Task: estimate the r2SCAN result for Sn substituting for Si in YAuSi (space group P63/mmc) (1 in 8).
Answer: a 4.294 Å, length of lattice vector c 7.947 Å, mean dopant-site bond length (CN = 3) 2.632 Å and relative variation of the volume per atom 2.103 %

Task: estimate the PBEsol result for the (110) surface of Zr2InAl (space group P4/mmm) (4.3 Å film).
Answer: work function φ 3.70 eV

Q: What does r2SCAN give for the (11-20) face of hexagonal RuNi2Cu (space group P-6m2, no. 187) (thickness t = 5.1 Å)?
A: The DOS within ~0.2 eV of E_F is 1.088 states/eV per atom, the spin polarisation near the Fermi level is -12.66 % and the highest spin moment of any atom is 1.438 μB.

Task: estimate the SOGGA result for Cd substituting for Ag in Ca2AgAl7 (space group P-4m2) (1 in 4) (remark: doubtful: it includes the strain energy of another functional's geometry).
Answer: substitution energy E_sub 0.26 eV